Calculations on HfTiP in P-62m with HSE06 hybrid DFT yield a theoretical energy band gap of 0.00 eV. With GW (G0W0 from r2SCAN), we obtain for SiGe5N8 in #6 (+3.6% shear strain between [001] and [010]) a theoretical minimum vertical band gap of 4.613 eV. Calculations on YSbO4 in #141 with HSE06 hybrid DFT (remark: doubtful: it includes the strain energy of another functional's geometry) yield a heat of formation of -2.35 eV/atom. Calculations on Tl3Pt2 in #164 with PET-OMat-S (machine-learned potential) yield a compression modulus of 78 GPa. Calculations on InSbSe4 in C2/m (on the lattice of RhSbSe4) with r2SCAN+rVV10 yield an average DOS within approximately ±0.2 eV of the Fermi level of 0.529 states/eV per atom. With DFT (PBEsol), we obtain for Au6MnHf in #12 a longitudinal sound velocity vl (polycrystalline) of 3.587 km s⁻¹, a transverse wave speed cT in a polycrystalline solid of 1.557 km s⁻¹ and a Debye temperature from elastic constants of 203.7 K. Calculations on Ir7Ta in #225 with MS2 (remark: doubtful: it includes the strain energy of another functional's geometry) yield a heat of formation of -0.29 eV/atom. Calculations on NiPd2 in #62 (spins alternating (010) planes) with r2SCAN meta-GGA (remark: doubtful) yield a magnetization M of 0.00 μB/atom.